Crystal; Case; Functional; Calculated largest eigenvalue gap in the neighborhood of the Fermi level [eV]; Calculated HOMO-LUMO gap [eV]; experiment
anti-ReO3 Cu3N; Ag replacing Cu, 1 in 24; DFT-HSE06; 0.895; 0.895; undoped Cu3N (Pm-3m): band gap = 1.75 eV